Simulation summary

Calculations on KFeMo2O8 (C2/c) with r2SCAN+U yield a Bader partial charge averaged over K sites of 0.89 e, a Bader partial charge averaged over Fe sites of 2.06 e, a Bader partial charge averaged over Mo sites of 2.78 e and a Bader partial charge averaged over O sites of -1.06 e.
Calculations on CsNa5Te3 (Cmcm) with r2SCAN+rVV10 yield a Bader partial charge averaged over Cs sites of 0.77 e, a Bader partial charge averaged over Na sites of 0.82 e and a Bader partial charge averaged over Te sites of -1.62 e.
With r2SCAN+rVV10, we obtain for NiTiTe2 (Pmna) a Bader partial charge averaged over Ni sites of -0.32 e, a Bader partial charge averaged over Ti sites of 1.42 e and a Bader partial charge averaged over Te sites of -0.55 e.
Calculations on smirnite (Bi2O2(TeO3)) with r2SCAN+rVV10 yield a Bader partial charge averaged over Bi sites of 1.99 e, a Bader partial charge averaged over Te sites of 2.26 e and a Bader partial charge averaged over O sites of -1.25 e.
With r²SCAN, we obtain for Ru2ZrAl (Fm-3m) a Bader partial charge averaged over Ru sites of -1.60 e, a Bader partial charge averaged over Zr sites of 1.56 e and a Bader partial charge averaged over Al sites of 1.64 e.
With r2SCAN+rVV10, we obtain for C8H24As6BiN2RbS12 (R-3) a Bader partial charge averaged over Rb sites of 0.85 e, a Bader partial charge averaged over Bi sites of 1.39 e, a Bader partial charge averaged over C sites of 0.22 e, a Bader partial charge averaged over As sites of 0.86 e, a Bader partial charge averaged over N sites of -1.06 e and a Bader partial charge averaged over H sites of 0.08 e.
With r²SCAN, we obtain for Mn3CoB4 (Pm) a Bader partial charge averaged over Mn sites of 0.72 e, a Bader partial charge averaged over Co sites of 0.22 e and a Bader partial charge averaged over B sites of -0.59 e.
Calculations on RaCo2N2 (I4/mcm) with r²SCAN yield a Bader partial charge averaged over Ra sites of 1.40 e, a Bader partial charge averaged over Co sites of 0.58 e and a Bader partial charge averaged over N sites of -1.28 e.
Calculations on CaRh3Zn2 (P6/mmm) with r²SCAN yield a Bader partial charge averaged over Ca sites of 1.45 e, a Bader partial charge averaged over Rh sites of -0.63 e and a Bader partial charge averaged over Zn sites of 0.23 e.
With r2SCAN+rVV10, we obtain for C13H12BrCl2NO5 (P-1) a Bader partial charge averaged over C sites of 0.51 e, a Bader partial charge averaged over H sites of 0.08 e, a Bader partial charge averaged over O sites of -1.18 e, a Bader partial charge averaged over N sites of -1.32 e, a Bader partial charge averaged over Br sites of 0.01 e and a Bader partial charge averaged over Cl sites of -0.17 e.
With r²SCAN, we obtain for ordered Zr0.5Ti1.5Sb (Pmc21) a Bader partial charge averaged over Zr sites of 0.81 e, a Bader partial charge averaged over Ti sites of 0.79 e and a Bader partial charge averaged over Sb sites of -1.59 e.
With r²SCAN, we obtain for Hf6NS (R-3) a Bader partial charge averaged over Hf sites of 0.67 e, a Bader partial charge averaged over N sites of -2.08 e and a Bader partial charge averaged over S sites of -1.93 e.
With r²SCAN, we obtain for Eu2TeF2 (I4/mmm) a Bader partial charge averaged over Eu sites of 1.55 e, a Bader partial charge averaged over Te sites of -1.40 e and a Bader partial charge averaged over F sites of -0.85 e.
Calculations on Y3AuZn (Cmcm) with r²SCAN yield a Bader partial charge averaged over Y sites of 1.24 e, a Bader partial charge averaged over Au sites of -2.20 e and a Bader partial charge averaged over Zn sites of -1.38 e.
Calculations on Ca2MnB10 (Pbam) with r²SCAN yield a Bader partial charge averaged over Ca sites of 1.51 e, a Bader partial charge averaged over Mn sites of 0.74 e and a Bader partial charge averaged over B sites of -0.38 e.
With r²SCAN, we obtain for Cs2YHg3F12 (R-3m) a Bader partial charge averaged over Cs sites of 0.94 e, a Bader partial charge averaged over Y sites of 2.38 e, a Bader partial charge averaged over Hg sites of 1.45 e and a Bader partial charge averaged over F sites of -0.72 e.
With r²SCAN, we obtain for Cu2IrO5 (C2/c) a Bader partial charge averaged over Cu sites of 1.32 e, a Bader partial charge averaged over Ir sites of 2.07 e and a Bader partial charge averaged over O sites of -0.94 e.
Calculations on ZrPdP (P-62m) with r²SCAN yield a Bader partial charge averaged over Zr sites of 1.63 e, a Bader partial charge averaged over Pd sites of -0.53 e and a Bader partial charge averaged over P sites of -1.10 e.
Calculations on RbCdRuCl6 (C2) with r2SCAN+rVV10 yield a Bader partial charge averaged over Rb sites of 0.89 e, a Bader partial charge averaged over Cd sites of 1.21 e, a Bader partial charge averaged over Ru sites of 1.24 e and a Bader partial charge averaged over Cl sites of -0.56 e.
Calculations on MgAg12Zn6 (R-3) with r²SCAN yield a Bader partial charge averaged over Mg sites of 1.58 e, a Bader partial charge averaged over Ag sites of -0.26 e and a Bader partial charge averaged over Zn sites of 0.26 e.
With r2SCAN+rVV10, we obtain for C13H9BrN2O2 (P21) a Bader partial charge averaged over C sites of 0.17 e, a Bader partial charge averaged over H sites of 0.15 e, a Bader partial charge averaged over O sites of -1.20 e, a Bader partial charge averaged over N sites of -0.53 e and a Bader partial charge averaged over Br sites of -0.09 e.
With r²SCAN, we obtain for Zr2Au4Al3 (Cmce) a Bader partial charge averaged over Zr sites of 1.60 e, a Bader partial charge averaged over Au sites of -2.12 e and a Bader partial charge averaged over Al sites of 1.77 e.
With r2SCAN+rVV10, we obtain for Y4Te2SeS4 (C2/m) a Bader partial charge averaged over Y sites of 1.99 e, a Bader partial charge averaged over Te sites of -0.63 e, a Bader partial charge averaged over Se sites of -1.34 e and a Bader partial charge averaged over S sites of -1.34 e.
Calculations on Pd2Pt (I4/mmm) with r²SCAN yield a Bader partial charge averaged over Pd sites of 0.07 e and a Bader partial charge averaged over Pt sites of -0.13 e.
With r²SCAN, we obtain for Li2ThGeSe4 (P2/m) a Bader partial charge averaged over Li sites of 0.91 e, a Bader partial charge averaged over Th sites of 2.21 e, a Bader partial charge averaged over Ge sites of 0.77 e and a Bader partial charge averaged over Se sites of -1.20 e.
Calculations on hexagonal Am2O3 with r²SCAN yield a Bader partial charge averaged over Am sites of 2.01 e and a Bader partial charge averaged over O sites of -1.34 e.
Calculations on Zr3Rh4Zn (R-3m) with r²SCAN yield a Bader partial charge averaged over Zr sites of 1.68 e, a Bader partial charge averaged over Rh sites of -1.29 e and a Bader partial charge averaged over Zn sites of 0.14 e.
Calculations on NaLiRhCl6 (P-31c) with r²SCAN yield a Bader partial charge averaged over Na sites of 0.89 e, a Bader partial charge averaged over Li sites of 0.91 e, a Bader partial charge averaged over Rh sites of 1.17 e and a Bader partial charge averaged over Cl sites of -0.50 e.
Calculations on YPd6Au2 (P42/mnm) with r²SCAN yield a Bader partial charge averaged over Y sites of 1.78 e, a Bader partial charge averaged over Pd sites of -0.16 e and a Bader partial charge averaged over Au sites of -0.40 e.
Calculations on BaSr5Zn6 (Cmmm) with r²SCAN yield a Bader partial charge averaged over Ba sites of 1.00 e, a Bader partial charge averaged over Sr sites of 1.23 e and a Bader partial charge averaged over Zn sites of -1.19 e.
Calculations on C7H8AgN3O4 (P-1) with r2SCAN+rVV10 yield a Bader partial charge averaged over Ag sites of 0.65 e, a Bader partial charge averaged over C sites of 0.24 e, a Bader partial charge averaged over O sites of -0.62 e, a Bader partial charge averaged over N sites of -0.36 e and a Bader partial charge averaged over H sites of 0.16 e.
With r²SCAN, we obtain for Y2PdSn (Amm2) a Bader partial charge averaged over Y sites of 1.64 e, a Bader partial charge averaged over Pd sites of -1.71 e and a Bader partial charge averaged over Sn sites of -1.57 e.